| Compound | System | Functional | Remark | Result |
|---|---|---|---|---|
| methylated amorphous SiO2 (a model of SiOCH), with 2.8 Si-CH3 and 1.4 OH per nm² | bis(N,N'-diisopropylacetamidinato)manganese adsorbed, 1.45 nm² cell | transition-state theory on HSE06-D3(BJ)//r2SCAN+rVV10 | not checked against measurements; one patch of a glass that a learned potential made; the slab may have a lower form | Arrhenius activation energy of molecular desorption (250 °C) 1.13 eV; log10 of the rate constant of molecular desorption in s⁻¹ (150 °C) 6.5; log10 of the rate constant of molecular desorption in s⁻¹ (250 °C) 9.1; log10 of the rate constant of molecular desorption in s⁻¹ (350 °C) 10.9; log10 of the rate constant of molecular desorption in s⁻¹ (450 °C) 12.1 |
| bare TiN(100) slab | RuO4 adsorbed on a full inhibitor layer of 1-hexyne (bound by BuCCH → C6H9* + ½ H2; 5.6 per nm²), less one molecule per cell,, slab cell with a surface area of 1.78 nm² | transition-state theory on rev-vdW-DF2//r2SCAN+rVV10 | not checked against measurements; its electronic state is in doubt; the adsorbed precursor is ionized, so this holds only at about one per cell; with estimated vibrations | Arrhenius activation energy of molecular desorption (250 °C) 0.72 eV; log10 of the rate constant of molecular desorption in s⁻¹ (150 °C) 6.8; log10 of the rate constant of molecular desorption in s⁻¹ (250 °C) 8.5; log10 of the rate constant of molecular desorption in s⁻¹ (350 °C) 9.6 |